Calculated properties

| compound | symmetry | system | method | remark | result |
|---|---|---|---|---|---|
| L12 TaCo<sub>3</sub> | - | - | DFT (LDA) | - | electronic DOS in a window of about ±0.4 eV centered on the Fermi energy 1.121 states/eV per atom |
| orthorhombic KHfBr<sub>2</sub>Cl | No. 63 | - | MS-B86bl | - | electronic DOS in a window of about ±0.4 eV centered on the Fermi energy 0.349 states/eV per atom |
| hexagonal Pt<sub>2</sub>Si<sub>3</sub> | No. 194 | platinum-site rhenium, with 25% rhenium | hybrid DFT (HSE06) | - | electronic DOS in a window of about ±0.4 eV centered on the Fermi energy 0.324 states/eV per atom |
| Hf3InN2 | P63/mmc | Bi substituting for In, 1 in 6 | DFT (PBEsol) | - | electronic DOS in a window of about ±0.4 eV centered on the Fermi energy 0.358 states/eV per atom |
| rhombohedral Ta<sub>3</sub>WC<sub>3</sub> | No. 160 | neutral oxygen in an interstitial position, simulation box of 28 atoms | DFT (PBEsol) | - | electronic DOS in a window of about ±0.4 eV centered on the Fermi energy 0.373 states/eV per atom |
| orthorhombic HfW<sub>2</sub>TiO<sub>8</sub> | No. 44 | oxygen-site nitrogen (site 1 of 4), with 3.12% nitrogen | rev-vdW-DF2 | doubtful: the average over energy may be far from the value at the Fermi level itself, and can even change the other way | electronic DOS in a window of about ±0.4 eV centered on the Fermi energy 0.408 states/eV per atom |
| orthorhombic Ag<sub>3</sub>BiSe<sub>4</sub> | No. 31 | - | r2SCAN+SOC | - | electronic DOS in a window of about ±0.4 eV centered on the Fermi energy 0.491 states/eV per atom |
| Mn5Si3-type Y<sub>5</sub>Si<sub>3</sub> | - | yttrium-site barium (15-fold site), 1 out of 20 | HSE03 | - | electronic DOS in a window of about ±0.4 eV centered on the Fermi energy 0.516 states/eV per atom |
| hexagonal Tb<sub>2</sub>Co<sub>2</sub>I | No. 194 | neutral vacancy on the iodine sublattice, simulation box of 30 atoms | MGGAC | - | electronic DOS in a window of about ±0.4 eV centered on the Fermi energy 1.251 states/eV per atom; spin polarization near E<sub>F</sub> -56.12 %; net spin magnetization integrated over the cell 90.25 μ_B; maximum local spin moment 5.836 μ_B |
| orthorhombic TaNb<sub>15</sub> | No. 65 | neutral vacancy on the niobium sublattice (site 4 of 7), simulation box of 32 atoms | r2SCAN+SOC | - | electronic DOS in a window of about ±0.4 eV centered on the Fermi energy 1.319 states/eV per atom |
| orthorhombic Mg<sub>4</sub>La<sub>2</sub>PtAg | No. 38 | - | DFT (PBEsol) | - | electronic DOS in a window of about ±0.4 eV centered on the Fermi energy 0.615 states/eV per atom |
| tetragonal K<sub>2</sub>AuBr<sub>4</sub> | No. 123 | - | r2SCAN+D3(BJ) | - | electronic DOS in a window of about ±0.4 eV centered on the Fermi energy 0.300 states/eV per atom |